DFT results

| Crystal | Symmetry | Case | Method | Remark | Result |
|---|---|---|---|---|---|
| monoclinic HfO2 | P21/c | Lu on Hf's site next to Zr on Hf's site, charge +1, spin 1, about C1 symmetry, nucleus: O with 1 Zr at 2.07 Å, 1 Hf at 2.10 Å, 1 O at 2.34 Å and 1 Lu at 2.43 Å, 2.95 Å from the atom with the most spin | PBEsol on HSE06 geometries | - | isotropic ¹⁷O hyperfine coupling a -13.8 MHz; axial ¹⁷O hyperfine coupling b (A∥ = a + 2b) -29.3 MHz; quadrupole coupling eQVzz/h of ¹⁷O -6.38 MHz; net spin on the atom (in its Voronoi cell) 0.407 electrons |
| alpha-Al2O3 | - | magnesium incorporated on the aluminum sublattice complexed with zinc incorporated on the aluminum sublattice, charge -1, spin 1/2, about C1 symmetry, nucleus: O with 3 Al at 1.82 to 1.96 Å and 1 Mg at 2.09 Å, 2.73 Å from the atom with the most spin | PBEsol on HSE06 geometries | HSE06, which gave the structure, may spread the hole too far | isotropic ¹⁷O hyperfine coupling a -4.88 MHz; axial ¹⁷O hyperfine coupling b (A∥ = a + 2b) -11.8 MHz; net spin on the atom (in its Voronoi cell) 0.074 electrons |
| HfZrO4 | Pc | N on O's site next to Si on Hf's site, polar orthorhombic phase, Hf and Zr in alternate (001) planes, charge 0, spin 1/2, on the O site with 2 Hf and 1 Zr at a mean 2.11 Å, about C1 symmetry, nucleus: O with 2 Zr at 2.11 to 2.34 Å and 2 Hf at 2.15 to 2.22 Å, 2.9 Å from the atom with the most spin | HSE | this charge is never the stable one | isotropic ¹⁷O hyperfine coupling a -6.52 MHz; axial ¹⁷O hyperfine coupling b (A∥ = a + 2b) -2.88 MHz; quadrupole coupling eQVzz/h of ¹⁷O -1.53 MHz; field-gradient asymmetry η 0.30; net spin on the atom (in its Voronoi cell) 0.016 electrons; net s spin on the atom (in its PAW sphere) 0.001 electrons |